Task: estimate the DFT (r2SCAN) result for monoclinic Zr2RhGa2 in No. 12.
Answer: bare Drude plasma energy 3.12 eV, lowest unscreened intraband plasma energy over electric-field directions 2.15 eV, ħω of the lowest plasmon 16.34 eV, plasmonic quality factor −ε_1/ε_2 at 633 nm 0.07, solar absorptivity of the opaque material 44 % and VLT (10 nm film) 28 %

Q: What does DFT (r2SCAN) give for orthorhombic Ni3IrGe2 in No. 26?
A: The bare Drude plasma energy is 2.67 eV, the lowest unscreened intraband plasma energy over electric-field directions is 1.90 eV, the ħω of the lowest plasmon is 21.78 eV, the solar absorptivity of the opaque material is 44 %, the VLT (10 nm film) is 24 % and the spectral width of the indefinite-permittivity range is 0.00 eV.

Q: What does DFT (r2SCAN) give for tetragonal SrCaAu in No. 107?
A: The bare Drude plasma energy is 4.59 eV, the ħω of the lowest plasmon is 9.66 eV, the plasmonic quality factor −ε_1/ε_2 at 633 nm is 1.5, the solar absorptivity of the opaque material is 33 %, the VLT (10 nm film) is 57 % and the spectral width of the indefinite-permittivity range is 0.00 eV.

Task: estimate the DFT (r2SCAN) result for tetragonal SrTiIr2Al in No. 119.
Answer: bare Drude plasma energy 3.26 eV, lowest unscreened intraband plasma energy over electric-field directions 2.93 eV, ħω of the lowest plasmon 10.88 eV, solar absorptivity of the opaque material 48 %, VLT (10 nm film) 26 % and spectral width of the indefinite-permittivity range 0.00 eV

Task: estimate the DFT (r2SCAN) result for hexagonal CeIr3B2 in No. 191.
Answer: bare Drude plasma energy 3.10 eV, lowest unscreened intraband plasma energy over electric-field directions 2.54 eV, solar absorptivity of the opaque material 45 %, VLT (10 nm film) 19 %, spectral width of the indefinite-permittivity range 0.00 eV and mean ε2 over 800–2500 nm (interband only, no Drude term) 29

Q: What does DFT (r2SCAN) give for tetragonal MnRh5In4 in No. 123?
A: The bare Drude plasma energy is 4.01 eV, the lowest unscreened intraband plasma energy over electric-field directions is 3.53 eV, the ħω of the lowest plasmon is 12.71 eV, the plasmonic quality factor −ε_1/ε_2 at 633 nm is 0.09, the solar absorptivity of the opaque material is 45 % and the VLT (10 nm film) is 29 %.

Q: What does DFT (r2SCAN) give for TiCoRhAl in F-43m?
A: The bare Drude plasma energy is 3.17 eV, the ħω of the lowest plasmon is 17.13 eV, the solar absorptivity of the opaque material is 51 %, the VLT (10 nm film) is 20 % and the mean ε2 over 800–2500 nm (interband only, no Drude term) is 19.

Task: estimate the DFT (r2SCAN) result for hexagonal Pd6In2Te in No. 189.
Answer: bare Drude plasma energy 3.91 eV, plasmonic quality factor −ε_1/ε_2 at 633 nm 0.40, solar absorptivity of the opaque material 39 %, VLT (10 nm film) 27 %, spectral width of the indefinite-permittivity range 0.00 eV and mean ε2 over 800–2500 nm (interband only, no Drude term) 42

Q: What does DFT (r2SCAN) give for tetragonal Zr4WZn3 in No. 123?
A: The bare Drude plasma energy is 3.37 eV, the lowest unscreened intraband plasma energy over electric-field directions is 2.44 eV, the ħω of the lowest plasmon is 15.60 eV, the solar absorptivity of the opaque material is 45 %, the VLT (10 nm film) is 22 % and the spectral width of the indefinite-permittivity range is 0.00 eV.

Task: estimate the DFT (r2SCAN) result for orthorhombic BaCuSn2 in No. 63.
Answer: bare Drude plasma energy 4.16 eV, lowest unscreened intraband plasma energy over electric-field directions 2.66 eV, ħω of the lowest plasmon 11.37 eV, solar absorptivity of the opaque material 47 %, VLT (10 nm film) 31 % and spectral width of the indefinite-permittivity range 0.00 eV

Q: What does DFT (r2SCAN) give for monoclinic HfAu9 in No. 12?
A: The bare Drude plasma energy is 4.70 eV, the lowest unscreened intraband plasma energy over electric-field directions is 4.23 eV, the plasmonic quality factor −ε_1/ε_2 at 633 nm is 0.43, the solar absorptivity of the opaque material is 36 %, the VLT (10 nm film) is 25 % and the spectral width of the indefinite-permittivity range is 0.00 eV.

Task: estimate the DFT (r2SCAN) result for tetragonal BaPd2Ge2 in No. 129.
Answer: bare Drude plasma energy 4.52 eV, lowest unscreened intraband plasma energy over electric-field directions 2.60 eV, ħω of the lowest plasmon 12.25 eV, plasmonic quality factor −ε_1/ε_2 at 633 nm 0.95, solar absorptivity of the opaque material 36 % and VLT (10 nm film) 42 %

Task: estimate the DFT (r2SCAN) result for hexagonal Mg3Ir3Cu2B in No. 189.
Answer: bare Drude plasma energy 4.10 eV, lowest unscreened intraband plasma energy over electric-field directions 3.59 eV, ħω of the lowest plasmon 8.16 eV, solar absorptivity of the opaque material 44 %, VLT (10 nm film) 31 % and spectral width of the indefinite-permittivity range 0.00 eV

Q: What does DFT (r2SCAN) give for hexagonal Pd2InSb in No. 187?
A: The bare Drude plasma energy is 6.51 eV, the lowest unscreened intraband plasma energy over electric-field directions is 4.71 eV, the ħω of the lowest plasmon is 13.49 eV, the plasmonic quality factor −ε_1/ε_2 at 633 nm is 0.18, the solar absorptivity of the opaque material is 35 % and the VLT (10 nm film) is 29 %.

Q: What does DFT (r2SCAN) give for orthorhombic CaAl2 in No. 74?
A: The bare Drude plasma energy is 3.40 eV, the lowest unscreened intraband plasma energy over electric-field directions is 2.55 eV, the ħω of the lowest plasmon is 12.82 eV, the solar absorptivity of the opaque material is 42 %, the VLT (10 nm film) is 14 % and the spectral width of the indefinite-permittivity range is 0.00 eV.

Q: What does r2SCAN+rVV10 give for tetragonal SrMnBi2 in No. 139?
A: The bare Drude plasma energy is 3.87 eV, the lowest unscreened intraband plasma energy over electric-field directions is 0.26 eV, the ħω of the lowest plasmon is 12.45 eV, the solar absorptivity of the opaque material is 52 %, the VLT (10 nm film) is 42 % and the spectral width of the indefinite-permittivity range is 1.08 eV.

Q: What does DFT (r2SCAN) give for Sr2Ir2GaSn3 in Cm?
A: The bare Drude plasma energy is 3.88 eV, the lowest unscreened intraband plasma energy over electric-field directions is 2.97 eV, the ħω of the lowest plasmon is 13.45 eV, the plasmonic quality factor −ε_1/ε_2 at 633 nm is 0.16, the solar absorptivity of the opaque material is 47 % and the VLT (10 nm film) is 38 %.

Q: What does DFT (r2SCAN) give for orthorhombic MnPt2 in No. 63?
A: The bare Drude plasma energy is 3.99 eV, the lowest unscreened intraband plasma energy over electric-field directions is 3.25 eV, the plasmonic quality factor −ε_1/ε_2 at 633 nm is 0.04, the solar absorptivity of the opaque material is 37 %, the VLT (10 nm film) is 14 % and the spectral width of the indefinite-permittivity range is 0.00 eV.

Task: estimate the DFT (r2SCAN) result for cubic TiCoIrGa in No. 216.
Answer: bare Drude plasma energy 3.14 eV, ħω of the lowest plasmon 16.31 eV, solar absorptivity of the opaque material 52 %, VLT (10 nm film) 23 % and mean ε2 over 800–2500 nm (interband only, no Drude term) 18

Q: What does DFT (r2SCAN) give for Sc2Hf2Sn2C in I4/mmm?
A: The bare Drude plasma energy is 2.59 eV, the lowest unscreened intraband plasma energy over electric-field directions is 2.35 eV, the ħω of the lowest plasmon is 16.24 eV, the solar absorptivity of the opaque material is 52 %, the VLT (10 nm film) is 25 % and the spectral width of the indefinite-permittivity range is 0.00 eV.

Task: estimate the r2SCAN+rVV10 result for monoclinic Tl3YSn2Se6 in No. 12.
Answer: bare Drude plasma energy 2.08 eV, lowest unscreened intraband plasma energy over electric-field directions 1.75 eV, ħω of the lowest plasmon 15.05 eV, solar absorptivity of the opaque material 66 %, VLT (10 nm film) 43 % and spectral width of the indefinite-permittivity range 0.00 eV

Q: What does DFT (r2SCAN) give for Ba2Ru2Ga5 in P4/mmm?
A: The bare Drude plasma energy is 3.26 eV, the lowest unscreened intraband plasma energy over electric-field directions is 1.90 eV, the ħω of the lowest plasmon is 11.76 eV, the solar absorptivity of the opaque material is 63 %, the VLT (10 nm film) is 40 % and the spectral width of the indefinite-permittivity range is 0.00 eV.

Task: estimate the DFT (r2SCAN) result for orthorhombic Y3Ag4Zn2 in No. 38.
Answer: bare Drude plasma energy 4.18 eV, lowest unscreened intraband plasma energy over electric-field directions 3.49 eV, ħω of the lowest plasmon 11.62 eV, plasmonic quality factor −ε_1/ε_2 at 633 nm 0.02, solar absorptivity of the opaque material 36 % and VLT (10 nm film) 26 %

Task: estimate the DFT (r2SCAN) result for Zr8Sn4CN3 in P-3m1.
Answer: bare Drude plasma energy 4.88 eV, lowest unscreened intraband plasma energy over electric-field directions 2.28 eV, solar absorptivity of the opaque material 41 %, VLT (10 nm film) 23 % and mean ε2 over 800–2500 nm (interband only, no Drude term) 31

Q: What does DFT (r2SCAN) give for tetragonal MnCu2Al3 in No. 123?
A: The bare Drude plasma energy is 5.55 eV, the lowest unscreened intraband plasma energy over electric-field directions is 5.29 eV, the ħω of the lowest plasmon is 17.28 eV, the plasmonic quality factor −ε_1/ε_2 at 633 nm is 0.19, the solar absorptivity of the opaque material is 35 % and the VLT (10 nm film) is 17 %.

Task: estimate the DFT (r2SCAN) result for rhombohedral Mg4IrAg2 in No. 166.
Answer: bare Drude plasma energy 5.34 eV, lowest unscreened intraband plasma energy over electric-field directions 4.58 eV, ħω of the lowest plasmon 10.77 eV, plasmonic quality factor −ε_1/ε_2 at 633 nm 0.16, solar absorptivity of the opaque material 34 % and VLT (10 nm film) 21 %

Task: estimate the DFT (r2SCAN) result for tetragonal Mg14ZnAl in No. 123.
Answer: bare Drude plasma energy 7.18 eV, lowest unscreened intraband plasma energy over electric-field directions 7.08 eV, ħω of the lowest plasmon 11.28 eV, plasmonic quality factor −ε_1/ε_2 at 633 nm 3.1, solar absorptivity of the opaque material 10 % and VLT (10 nm film) 22 %

Task: estimate the DFT (r2SCAN) result for cubic Hf3Au2Al in No. 227.
Answer: bare Drude plasma energy 2.01 eV, ħω of the lowest plasmon 16.02 eV, plasmonic quality factor −ε_1/ε_2 at 633 nm 0.12, solar absorptivity of the opaque material 42 %, VLT (10 nm film) 26 % and mean ε2 over 800–2500 nm (interband only, no Drude term) 43

Task: estimate the DFT (r2SCAN) result for tetragonal Hf4RuZn3 in No. 123.
Answer: bare Drude plasma energy 2.27 eV, lowest unscreened intraband plasma energy over electric-field directions 2.18 eV, ħω of the lowest plasmon 15.78 eV, solar absorptivity of the opaque material 45 %, VLT (10 nm film) 19 % and spectral width of the indefinite-permittivity range 0.00 eV

Task: estimate the DFT (r2SCAN) result for tetragonal Hf4Ni3As8 in No. 115.
Answer: bare Drude plasma energy 4.23 eV, lowest unscreened intraband plasma energy over electric-field directions 1.91 eV, ħω of the lowest plasmon 19.71 eV, plasmonic quality factor −ε_1/ε_2 at 633 nm 0.12, solar absorptivity of the opaque material 39 % and VLT (10 nm film) 24 %

Q: What does DFT (r2SCAN) give for monoclinic Ca2PtZn in No. 11?
A: The bare Drude plasma energy is 4.26 eV, the lowest unscreened intraband plasma energy over electric-field directions is 3.19 eV, the ħω of the lowest plasmon is 8.81 eV, the plasmonic quality factor −ε_1/ε_2 at 633 nm is 0.28, the solar absorptivity of the opaque material is 40 % and the VLT (10 nm film) is 39 %.

Q: What does DFT (r2SCAN) give for Rh2IrSe6 in C2/m?
A: The bare Drude plasma energy is 1.94 eV, the lowest unscreened intraband plasma energy over electric-field directions is 1.16 eV, the ħω of the lowest plasmon is 21.57 eV, the solar absorptivity of the opaque material is 52 %, the VLT (10 nm film) is 18 % and the spectral width of the indefinite-permittivity range is 0.09 eV.